| compound | symmetry | case | functional | result |
|---|---|---|---|---|
| Na2CsBP2 | I4/mmm | - | r²SCAN | optical dielectric constant calculated with r2SCAN 4.47 |
| Ca6SiN2Se | Cmmm | - | r²SCAN | theoretical smallest valence-to-conduction band separation at the same k-point 0.63 eV |
| Ti2SeS2 | C2/m | - | r²SCAN | atomic volume 18.6 A^3/atom |
| Bi3TeI7 | P3m1 | - | HSE06+D3 | theoretical electronic band gap 2.41 eV |
| Ag2TcSc3 | P4/mmm | - | r²SCAN | r2SCAN resistivity of a square wire of width 8 nm at 300 K 19.5 uOhm cm |
| Na2BaSiSe4 | I-42m | - | r²SCAN | theoretical smallest valence-to-conduction band separation at the same k-point 2.48 eV |
| WOBr3 (tungsten oxytribromide) | C2/m | no spin | r²SCAN | atomic volume 27.0 A^3/atom |
| H3F6N | P1 | - | r2SCAN+D4 | theoretical density 1.78 g/cm^3; energy above the lowest-energy combination of other phases 16 meV/atom |